Computed values

Crystal	Space group	Case	Method	Lowest optical phonon at the zone centre (negative if imaginary) [cm⁻¹]
CuAl2 (copper dialuminide)	I4/mmm	constrained to the RuAl2 lattice	DFT (PBEsol)	192.1